Computed values

r2SCAN predicts that Zr₄Ir₂N (#227) has a heat of formation of -1.20 eV per atom. r2SCAN predicts that Tl₃Cu₂F₇ (#139) has a heat of formation of -1.89 eV per atom. r2SCAN predicts that La₂Ir₃Si (#166) has a heat of formation of -0.87 eV per atom. r2SCAN gives Sr2Pt7Ga12 (P-6) a heat of formation of -0.74 eV per atom. r2SCAN gives Y₅As₂O₁₀Br (#12) a heat of formation of -3.11 eV per atom. r2SCAN+rVV10 gives Y₆ZnTe₂ (#62) a heat of formation of -0.81 eV per atom. r2SCAN predicts that Y₃Cu₂In₉ (#71) has a heat of formation of -0.35 eV per atom. r2SCAN predicts that ZrRuPtZn (#216) has a heat of formation of -0.70 eV per atom. r2SCAN+rVV10 predicts that Rb₂Sc₂PaTe₆ (#12) has a heat of formation of -1.36 eV per atom. r2SCAN gives RbAgYF₅ (#15) a heat of formation of -3.20 eV per atom. r2SCAN gives AgSeS (#10) a heat of formation of -0.04 eV per atom. r2SCAN predicts that Pd₈In₂Te (#123) has a heat of formation of -0.47 eV per atom. r2SCAN predicts that Hf₂AgAu (#99) has a heat of formation of -0.35 eV per atom. r2SCAN predicts that Rb3AcNb2O8 (P-3m1) has a heat of formation of -2.79 eV per atom. r2SCAN gives BaIr₂In₉ (#191) a heat of formation of -0.40 eV per atom. r2SCAN predicts that BaCaMg2Pd (P4/mmm) has a heat of formation of -0.31 eV per atom. r2SCAN+rVV10 predicts that K₂AmCl₈ (#12) has a heat of formation of -1.74 eV per atom. r2SCAN gives VCrInC (P-3m1) a heat of formation of -0.23 eV per atom. r2SCAN predicts that Bi₆MgO₄(AsO₄)₄ (#2) has a heat of formation of -1.52 eV per atom. r2SCAN predicts that BaNbF₇ (#205) has a heat of formation of -3.75 eV per atom. r2SCAN+rVV10 gives NaCrSnSe₄ (#6) a heat of formation of -0.82 eV per atom. r2SCAN+U predicts that PrCoIrO₆ (#149) has a heat of formation of -1.75 eV per atom. r2SCAN+rVV10 gives BaPtP (P21/c) a heat of formation of -1.23 eV per atom. r2SCAN predicts that Tl₂Np₂O₇ (#12) has a heat of formation of -2.45 eV per atom. r2SCAN+rVV10 gives Cs₃AlBi₂ (#72) a heat of formation of -0.49 eV per atom. r2SCAN predicts that Hf₅TaRh₄ (#123) has a heat of formation of -0.71 eV per atom. r2SCAN+U gives Rb2Mg3NpF12 (R-3m) a heat of formation of -3.67 eV per atom. r2SCAN gives Y₄Rh₂Pd (#166) a heat of formation of -0.78 eV per atom. r2SCAN+rVV10 gives ordered K₁.₅Na₀.₅S (#72) a heat of formation of -1.25 eV per atom. r2SCAN predicts that LiTh2Si2 (P4/mbm) has a heat of formation of -0.63 eV per atom. r2SCAN predicts that Hf₂MoNi (#225) has a heat of formation of -0.23 eV per atom. r2SCAN gives LaCoNi (#74) a heat of formation of -0.09 eV per atom.